Calculated properties

| formula | space group | case | theory | result |
|---|---|---|---|---|
| β-MoSi2(10-11) surface | P6222, hexagonal | - | r2SCAN | E_surf 2.15 J m-2 |
| CuGaGe2Te6 | C222 | - | HSE06 | computed lowest direct bandgap 0.51 eV; mass per unit volume 5.59 g/cm3; E_compound − E_competing phases 25 meV atom⁻¹ |
| LiLuMg18Se16S4 | P3m1, trigonal | - | r2SCAN+rVV10 | average volume per atom 20.1 Å3/atom |
| Na2InAlSn4 | Cc, monoclinic | temperature: 300 | r2SCAN+rVV10 | c-axis lattice thermal conductivity at room temperature from the Boltzmann transport equation with r2SCAN 0.56 W/(m·K) |
| PbSnPoTe | R3m, rhombohedral | - | r2SCAN+rVV10 | net magnetic moment μ 0.00 μ_B/atom |
| Bi2Br5Cl | Pm, monoclinic | - | r2SCAN+rVV10 | average volume per atom 34.4 Å3/atom |
| Fe2RuTe6 | P-31m, trigonal | temperature: 300 | r2SCAN | phonon thermal conductivity κ_ph in the direction where it is highest, from the Boltzmann equation with r2SCAN at room temperature 11.86 W/(m·K); Tr(κ_L)/3 of the isotopically pure material at room temperature (BTE, r2SCAN functional) 11.43 W/(m·K); τ_4ph⁻¹/τ_tot⁻¹ for heat-carrying modes (r2SCAN-BTE, T = 300 K) 4.7 %; phonon mean free path at 50% cumulative lattice thermal conductivity at room temperature (BTE, r2SCAN) 73.0 nm; aa component of the lattice thermal conductivity tensor at room temperature (BTE with r2SCAN force constants) 10.04 W/(m·K); κ_lat,b (300 K, BTE, r2SCAN) 10.04 W/(m·K) |
| CdIn7Ga2ON9 | P1, triclinic | gap: HSE06, wavelength: 193, period: 100, width: 28, height: 150 | Meep, on r2SCAN with the gap of HSE06 | polarization extinction ratio (PER) of the wire grid at 193 nm 46.6 dB; WGP transmittance at 193 nm 33 % |
| Ti2VAl5B16 | P6/mmm, hexagonal | - | linear response in r2SCAN | λ 0.34 |
| LaNiO2(O2) | P-1, triclinic | - | r2SCAN+U | mass per unit volume 5.62 g/cm3; E_compound − E_competing phases 169 meV atom⁻¹ |
| GeSi2 | R-3 | temperature: 600, bands: hse06, doping: 21 | r2SCAN's bands fitted to HSE06's (with spin-orbit coupling) | band gap (+) or band overlap (−) of the band structure used, in HSE06 with SOC 0.89 eV |
| HgSi2O5 | P21/c | - | r2SCAN0 | computed energy gap 6.38 eV |